Formula  Case  Theory  Remark  Result
Cl in place of one Si atom in the top plane of the Si-terminated hexagonal MoSi2(10-11) surface  Cl does not stay on-site when relaxed  rev-vdW-DF2  this method missed its lab check on pure metals; metastable, as the impurity lies lower away from the site  Cl_Si defect formation energy with chemical potentials fixed by gas-phase HCl minus ½ H2 for Cl and the elemental solid for Si -0.26 eV; segregation energy relative to the equivalent site 4.5 Å below the surface (negative if this site is favored) -4.28 eV
C_Cl in free-standing monolayer BiOCl  -  r²SCAN+rVV10  a further charge may be stable  favored charge state with the Fermi energy at the gap centre 2 e
Co(CH3CH(CH3)NCHCHNC(CH3)CH3)(iPr-dad) adsorbed on Al/Co-terminated CoAl(110)  iPr-dad: 1,4-diisopropyl-1,4-diazabutadiene  rev-vdW-DF2  the program warned about an electronic state  longest C–C bond in the adsorbed species 1.53 angstrom; r_max(Co–N), adsorbate-internal bonds 1.90 angstrom; r_max(C–N), adsorbate-internal bonds 1.50 angstrom
gaseous ScMe3⁻  doublet, anion of: trimethylscandium  ωB97X-D3(BJ)  -  center–ligand internuclear distance R(Sc–C) 2.245 angstrom; θ_C-Sc-C 110 degrees
a-SiO2 functionalized with OH at 4.1 groups/nm²  C atom (in C3H9OSi; bonded to 3 H and O) of the adsorbed product of the step O-H* + SiMe3(OMe) → O-SiMe2(OMe)* + CH4, at a coverage of 0.69/nm²  r²SCAN ΔSCF on r²SCAN+rVV10 geometries  its lab check passed, but had no case like this; one small patch, and a learned potential made the glass; the surface is metastable, as it has a lower form; the product may have lower forms  carbon 1s ionisation energy referred to the adsorbate-free surface's vacuum level after calibration against a single measured line 292.20 eV
(2×1)-reconstructed Si(001) slab with the remaining surface sites capped by H atoms  reaction GeH3Cl(g) → GeH3* + Cl* (dissociative adsorption) at the two atoms of one dimer (bare Si and bare Si), A_cell = 2.36 nm²  RPBE//r²SCAN+rVV10  r2SCAN+rVV10 missed its lab check on barriers  intrinsic activation energy (adsorbed state to transition state) 0.08 eV; ETS relative to the separated reactants 0.10 eV; barrier ΔE‡ to the back reaction 2.22 eV
amorphous In-Ga-Zn-O (In:Ga:Zn = 3:1:2)  In atom (neighbours O at 2.09, 2.13, 2.30 and 2.34 Å; H at 1.74 Å; nearest metal Ga at 3.07 Å; 1.74 Å from the defect) at interstitial H (charge -1; as H on metal; nearest metals In at 1.7 Å, Ga at 2.9 Å, In at 3.0 Å, In at 3.4 Å and In at 3.4 Å)  HSE06 on r²SCAN geometries  such values missed their lab check, which had only other elements; a learned potential made the glass; usually not the lowest form at this charge; the sign means little, as η is near 1  ¹¹⁵In nuclear quadrupole coupling constant (C_Q) 438 MHz; asymmetry parameter of the nuclear quadrupole interaction 0.91
pyrrole adsorbed on Co(0001), with a full layer of H in fcc hollows  associative (non-dissociative) adsorption at 1.19 nm⁻²  r²SCAN+rVV10  -  deformation energy of the surface 0.01 eV; distortion energy of the adsorbate, E_dist,ads 0.00 eV; E_int between the deformed adsorbate and surface -0.53 eV; Ec^nl contribution to E_ads -0.34 eV